Computed values

Compound	Space group	System	Functional	Remark	Surface energy [J/m2]
(010) orthorhombic CuSc surface	Cmcm, no. 63	19.8 Å slab	PET-OMAD-S (machine-learned potential)	-	1.10
(110) L10 NiPt surface	P4/mmm, no. 123	5.7 Å slab	PET-OMat-S (machine-learned potential)	-	2.17
(110) orthorhombic LaTh3Zn2 surface	Fmm2, no. 42	4.8 Å slab	r2SCAN+SOC	doubtful: it includes the strain energy of another functional's geometry	1.07
(100) tetragonal In2GaP3 surface	I-4m2, no. 119	6.1 Å slab	PBE+D3	doubtful: it includes the strain energy of another functional's geometry	0.85
(010) orthorhombic PtNiSi2 surface	Pmc21, no. 26	11.6 Å slab	GGA-PBEsol	-	2.32
wurtzite GaN	P63mc	(10-10) surface, 8.3 Å film	r2SCAN meta-GGA	doubtful: it includes the strain energy of another functional's geometry	1.84
FeB2	Pnma	(100) surface, 11.9 Å film	GGA-PBEsol	-	3.14
(11-20) rhombohedral PtAuIn4 surface	R-3m, no. 166	9.3 Å slab	r2SCAN meta-GGA	doubtful: it includes the strain energy of another functional's geometry	0.87
CsKSnCl6	F-43m	(110) surface, 14.9 Å film	DFT-LDA	doubtful: it includes the strain energy of another functional's geometry	0.11
ZnGeN2	R3m	(11-20) surface, 9.7 Å film	GGA-PBE	-	1.05
(11-20) rhombohedral CoAuSi4 surface	R-3m, no. 166	7.8 Å slab	DFT-LDA	doubtful: it includes the strain energy of another functional's geometry	1.35
(010) monoclinic HfCoNiSi2 surface	C2/m, no. 12	5.5 Å slab	GGA-PBEsol	-	2.65